Calculated properties

Within DFT (r2SCAN), ScV₂Ga₄ [I4/mmm, tetragonal] is found to have a heat of formation of -0.5 eV per atom. YTiC [P4/nmm] (on the lattice of YTiO) was studied in DFT (LDA), where its density of states within about 0.2 eV of the Fermi energy equals 0.887 states/eV per atom.